[r2SCAN meta-GGA] Bi3NbO7 (P-1, No. 2): Bi 6s orbital occupancy per atom = 1.7, barycentre of the filled part of the Bi 6s band referenced to the valence band edge Ev = -8.22 eV, Bi 6p orbital occupancy per atom = 1.3, barycentre of the filled part of the Bi 6p band referenced to the valence band edge Ev = -3.79 eV, Nb 4d orbital occupancy per atom = 2.5, barycentre of the filled part of the Nb 4d band referenced to the valence band edge Ev = -3.98 eV
[r2SCAN+U+rVV10] TlCuPdCl5 (C2/c): Tl 6s orbital occupancy per atom = 2.0, mean energy of the filled thallium 6s states measured from the Fermi level = -3.69 eV, Tl 6p orbital occupancy per atom = 0.7, Cu 3d orbital occupancy per atom = 9.7, mean energy of the filled copper 3d states measured from the Fermi level = -2.23 eV, Pd 4d orbital occupancy per atom = 8.5
[r2SCAN meta-GGA] La3Ag3In (C2/m, No. 12): La 5d orbital occupancy per atom = 2.2, mean energy of the filled lanthanum 5d states measured from the Fermi level = -1.56 eV, La 4f orbital occupancy per atom = 0.1, mean energy of the filled lanthanum 4f states measured from the Fermi level = -1.33 eV, Ag 4d orbital occupancy per atom = 9.7, mean energy of the filled silver 4d states measured from the Fermi level = -5.13 eV
[r2SCAN meta-GGA] Zr2Cu2Ga3 (Cmcm, No. 63): Ga 4p orbital occupancy per atom = 2.6, mean energy of the filled gallium 4p states measured from the Fermi level = -2.83 eV